We ran HSE06 on O vacancy in amorphous In–Ga–Zn–O with a cation ratio In:Ga:Zn of 10:1:1 (remark: a learned potential made the glass; not checked against measurements) and found that its σ(E_m) for long-range migration from the deepest site, over samples, q = +2 is 0.23 eV.